{"compound": "ditantalum carbide (Ta2C)", "space_group": "P-3m1, No. 164", "system": "Li_Ta", "method": "optB86b-vdW on r2SCAN geometries", "remark": "not checked against measurements", "solution energy (against bulk Li and bulk Ta) [eV]": 2.98}
{"compound": "HfZrO4", "space_group": "Pc", "system": "W on Hf's site next to interstitial H, net spin 1 μB at charge 0 and 2 μB at charge -1, in a metastable form at charge 0", "method": "r2SCAN", "remark": "such barriers missed their lab check, and real ones can be far lower", "Marcus capture barrier (electron capture at charge 0) [eV]": 0.01}
{"compound": "clean W(110)", "system": "N atom (bonded to 2 C and Si, and to W of the surface) of intact adsorbed trimethyl(pyrrolidino)silane, adsorbed at a surface density of 0.88 × 10¹⁴ per cm²", "method": "r2SCAN ΔSCF on r2SCAN+rVV10 geometries", "remark": "not checked against measurements", "core-level N 1s binding-energy shift (relative to N bonded to 2 C and Si in gaseous SiMe3(NC4H8), after adding the adsorbate-free surface's work function) [eV]": 0.92, "initial-state part of the N 1s shift (relative to N bonded to 2 C and Si in gaseous SiMe3(NC4H8), after adding the adsorbate-free surface's work function) [eV]": 3.27, "final-state (screening) part of the N 1s shift (relative to N bonded to 2 C and Si in gaseous SiMe3(NC4H8), after adding the adsorbate-free surface's work function) [eV]": -2.35}
{"compound": "amorphous Ga-Zn-O with Ga:Zn = 1:1", "system": "Zn atom (bonded to 4 O and 1 H; to 4 O without the defect; 2.19 Å from the defect) at interstitial H (charge -1; as H on metal; nearest metals Ga at 1.6 Å, Zn at 2.2 Å, Ga at 2.5 Å, Zn at 2.9 Å and Zn at 3.0 Å)", "method": "r2SCAN", "remark": "not checked against measurements; a learned potential made the glass; usually not the lowest form at this charge; without the cell's charged background, about 0.2 eV higher per unit of positive charge; with the core hole its sign may differ", "initial-state Zn 1s binding-energy shift (relative to its element's mean in the defect-free film) [eV]": -0.30, "initial-state Zn 1s binding-energy shift (relative to the same atom without the defect) [eV]": -0.14}
{"compound": "amorphous 2:1:2 indium-gallium-zinc oxide", "system": "Zn atom (neighbours O at 1.90, 1.97 and 1.99 Å; H at 1.84 Å; nearest metal In at 2.97 Å; 1.84 Å from the defect) at an O vacancy holding two H (charge +2; as one H on metal and a hydroxyl; the missing O was bonded to 3 In and 1 Zn; nearest metals Zn at 1.9 Å, In at 2.1 Å, In at 2.2 Å, Ga at 3.7 Å and In at 3.8 Å)", "method": "r2SCAN", "remark": "such values missed their lab check; a learned potential made the glass", "quadrupole coupling C_Q of ⁶⁷Zn [MHz]": -23.2, "field-gradient asymmetry η": 0.86}
{"compound": "clean Al(111)", "system": "Cl atom (bonded to Al of the surface; one of 2 alike) of reacted Cl2 (split into 2 × Cl (on Al)), adsorbed at a surface density of 0.91 × 10¹⁴ per cm²", "method": "r2SCAN+rVV10", "remark": "other products may be lower", "bond length Cl-Al (to the surface) [Å]": 2.18, "height above the adsorbate-free surface's top heavy atom [Å]": 2.6}
{"compound": "clean InP(110)", "system": "neutral Se atom on P's site, 1.47 nm² cell", "method": "HSE06-D3(BJ)//r2SCAN+rVV10", "remark": "r2SCAN+rVV10 missed its lab check; its electronic state is in doubt", "segregation energy from the sixth atomic layer to the top atomic layer (negative if favourable) [eV]": -1.23, "segregation energy from the sixth atomic layer to the second atomic layer (negative if favourable) [eV]": -0.59, "segregation energy from the sixth atomic layer to the third atomic layer (negative if favourable) [eV]": -0.40, "segregation energy from the sixth atomic layer to the fourth atomic layer (negative if favourable) [eV]": -0.26}
{"compound": "OH/H-terminated Si(100)-(2×1) (one of each per dimer, all OH on the same side of the dimer row)", "system": "band of the Si-O stretch of OH bonded to Si (2 modes per cell) at the reacting site before the step O-H* + O-MoO2Cl* → (O)2MoO2* + HCl (earlier: MoO2Cl2 binds at O-H and loses Cl as HCl), lateral cell size 1.2 nm²", "method": "PBEsol", "remark": "another conformer than in r2SCAN+rVV10", "mean length of the stretching bonds [Å]": 1.665}
{"compound": "normal As–As bond plus 2 extra H atoms near the interface of Al2O3 with As-terminated In0.5Ga0.5As(001)", "system": "depth 1.2 Å in In0.5Ga0.5As from interface 2, between its lower As-terminated (001) face and Al2O3", "method": "HISS", "remark": "one site in one model; a lower state of another sort isn't counted; not checked against measurements", "binding energy (positive if bound) relative to 2 free H atoms (charge 0 before and after) [eV]": 5.17, "binding energy (positive if bound) relative to 2 free H atoms (Fermi level at the VBM of In0.5Ga0.5As) [eV]": 5.17, "binding energy (positive if bound) relative to 2 free H atoms (Fermi level at mid-gap of In0.5Ga0.5As) [eV]": 5.17, "binding energy (positive if bound) relative to 2 free H atoms (Fermi level at the CBM of In0.5Ga0.5As) [eV]": 5.17}
{"compound": "4H-SiC(0001) slab whose top Si atoms each carry one OH", "system": "ordered monolayer of the aminosilane C14H16F17NSi (O-H* + R-SiMe2(NMe2) → O-SiMe2R* + HNMe2, R = 1H,1H,2H,2H-perfluorodecyl)", "method": "optB88-vdW on rev-vdW-DF2 geometries", "remark": "not checked against measurements; on the hexagonally stacked one of this polytype's two terraces; a small difference, which magnifies errors; at one density or more, the reference surface relaxed to a lower form", "reaction energy per added molecule (on going from 2.04 to 2.44 per nm², negative if favourable) [eV]": -0.5, "reaction energy per added molecule (on going from 2.44 to 3.05 per nm², negative if favourable) [eV]": -1.3}
{"compound": "Si3Ge (P-4m2) with a substitutional Sb concentration of 1.9×10²⁰/cm³ (1.56% of Ge lattice sites)", "system": "ordered alloy supercell, periodic charge-neutral doping, pristine r2SCAN lattice constants, SOC not included", "method": "TASK on r2SCAN geometries", "remark": "not checked against measurements", "number of free electrons per dopant": 1}
{"compound": "the gas-phase abstraction Ru(chd)(CO)3 + O → Ru(cyclo[CH2CHCHCHCHCH])(CO)3 + OH", "system": "chd: 1,3-cyclohexadiene", "method": "ωB97X-D3(BJ)", "reaction entropy at 298 K and 1 bar [J/(mol K)]": 44.2, "zero-point contribution to the reaction enthalpy [kJ/mol]": -15.2}
{"compound": "zinc-blende GaP", "space_group": "F-43m", "system": "O on P's site next to Si on Ga's site, charge -1, spin 1/2, about C1 symmetry, nucleus: Ga with 3 P at 2.42 to 2.57 Å and 1 Ga at 2.81 Å, 2.81 Å from the atom with the most spin", "method": "r2SCAN on HSE06 geometries", "remark": "this charge is never the stable one", "net spin on the atom (in its Voronoi cell) [electrons]": 0.162}
{"compound": "rutile germanium(IV) oxide", "system": "Mo_Ge, charge 0, spin 1, about D2h symmetry, nucleus: O with 2 Ge at 1.86 to 1.88 Å and 1 Mo at 1.99 Å, 1.99 Å from the atom with the most spin, mean of 4 alike", "method": "PBEsol on HSE06 geometries", "isotropic ¹⁷O hyperfine coupling a [MHz]": 2.17, "axial ¹⁷O hyperfine coupling b (A∥ = a + 2b) [MHz]": -2.52, "quadrupole coupling eQVzz/h of ¹⁷O [MHz]": 5.41, "net spin on the atom (in its Voronoi cell) [electrons]": 0.074}
{"compound": "tetragonal strontium titanium trioxide", "system": "Mo_Ti, charge 0, spin 1, about C4h symmetry, nucleus: Ti with 6 O at 1.93 to 2.00 Å, 3.93 Å from the atom with the most spin, mean of 4 alike", "method": "PBEsol on HSE06 geometries", "remark": "not checked against measurements; some of the distortion may be the host's own", "quadrupole coupling eQVzz/h of ⁴⁷Ti [MHz]": 3.01}
{"compound": "a bilayer of α-In2Se3-type In2Te3 (fourfold side down) sliding from AbBcA BcCaB to AbBcA CaAbC stacking", "system": "sites lettered from the bottom, anions in capitals", "method": "LDA", "remark": "not checked against measurements; rough, as the gap is nearly or fully closed; a layer's own planes slip at some shifts, so it may keep its form only by symmetry; a change to the β form may be easier than sliding", "sliding barrier (out of AbBcA BcCaB stacking) [meV per unit cell]": 49.23, "sliding barrier per area (out of AbBcA BcCaB stacking) [meV/Å²]": 3.126, "sliding barrier (out of AbBcA CaAbC stacking) [meV per unit cell]": 22.12}
{"compound": "rhombohedral dibismuth triselenide", "system": "La_Bi, μ_i = μ_i(pure element) for every species", "method": "rev-vdW-DF2 with HSE06 band edges", "remark": "not checked against measurements", "formation energy with Fermi level in mid gap [eV]": -3.73, "most stable charge with Fermi level in mid gap [e]": 0.00}
{"compound": "reaction Co(CO)3(NO)* → Co(CO)3* + NO* on the Co/Si termination of CoSi(100) precovered by I at 4.3 per nm²", "system": "simulation cell of 1.17 nm² in the surface plane", "method": "rev-vdW-DF2", "remark": "this method missed its lab check on clean surfaces' barriers; the surface itself rearranges; an adsorbed state may be short-lived", "activation barrier from the adsorbed reactant [eV]": 0.54}
{"compound": "breakdown of surface-bound CH3NH2 to adsorbed CH3 and NH2 fragments on (010)-oriented ScSi (Sc/Si surface termination, unit cell edges c < a < b)", "method": "r2SCAN+rVV10//rev-vdW-DF2", "remark": "the same calculation in rev-vdW-DF2 missed its lab check", "activation barrier from the adsorbed reactant [eV]": 1.37, "energy of the transition state relative to the gas-phase reactant [eV]": 0.14}
{"compound": "O-decorated regular Ge-Ge bond near the GeO2/Ge(001) interface", "system": "z = 1.1 Å into Ge, with z = 0 at interface 1", "method": "r2SCAN", "remark": "one site in one model; shallow levels aren't counted", "stable charge across the gap of Ge [e]": 0.00}
{"compound": "reaction chd* → cyclo[CH2CHCHCHCHCH]* + H* on Si/Ti-terminated C54-TiSi2(131) (axes a < b < c)", "system": "chd: 1,3-cyclohexadiene", "method": "harmonic transition-state theory on r2SCAN+rVV10//rev-vdW-DF2", "remark": "the same calculation in rev-vdW-DF2 missed its lab check on barriers", "log10 of the forward rate constant in s⁻¹ (200 °C)": 7.2, "log10 of the forward rate constant in s⁻¹ (300 °C)": 8.2, "log10 of the forward rate constant in s⁻¹ (400 °C)": 8.8, "log10 of the backward rate constant in s⁻¹ (300 °C, per site at unit coverages)": 9.2, "log10 of the reaction probability per collision from the gas (300 °C)": 0.0}
{"compound": "GaAs(110) surface carrying 11.8 adsorbed hydrogen atoms per nm², with no adsorbates beforehand", "system": "removal of one surface atom as GaH2(g), lateral cell area of 1.35 nm²", "method": "r2SCAN+rVV10", "remark": "not checked against measurements; a rebuilt layer, which a real surface needn't reach; an upper bound", "removal energy (at the easiest site found, with any ligands taken from the surface) [eV]": 3.75}
{"compound": "fluorinated α-Al2O3 (0001) surface with an F coverage of 15.3 nm⁻²", "system": "reaction Al(SCH3)2* + F* → Al vacancy + AlF(SCH3)2(g) at a top Al atom (originally bonded to 3 O and 3 F), lateral cell area of 1.37 nm²", "method": "r2SCAN+rVV10", "remark": "not checked against measurements; a state may be metastable", "desorption energy of the etch product [eV]": 2.65}
{"compound": "bare Ru(0001)", "system": "band of the umbrella of CH3 bonded to N (mixed with the antisymmetric deformation of CH3 bonded to N; 7 modes per cell) at the reacting site after the step Hf(NMe2)4 → Hf(NMe2)3* + NMe2*, 1.0 nm² cell", "method": "rev-vdW-DF2", "remark": "not checked against measurements; the product may have lower forms", "infrared intensity (per cell, field normal to the surface) [km/mol]": 1.2}